With r2SCAN, we obtain for Al1 Ca1 F6 K1 [Imma] an electron m* (∥ a) of 0.57 m₀, an electron effective mass me* along the c direction of 0.59 m₀ and an effective mass of electrons along the crystallographic b axis of 0.59 m₀.

Calculations on SrCaMnS3 [Pnma] with r2SCAN yield an effective mass of electrons along the crystallographic b axis of 0.51 m₀, an electron m* (∥ a) of 0.88 m₀ and an electron effective mass me* along the c direction of 1.1 m₀.

With r2SCAN, we obtain for LaZn3N3 [P63/mmc] a me* in the ab plane of 0.18 m₀ and an electron effective mass me* along the c direction of 0.25 m₀.

Calculations on Br1 Cl1 Te2 [C2/m] with r2SCAN+rVV10 yield an effective mass of electrons along the crystallographic b axis of 0.16 m₀, an electron m* (∥ a) of 0.37 m₀ and an electron effective mass perpendicular to the ab plane of 9.7 m₀.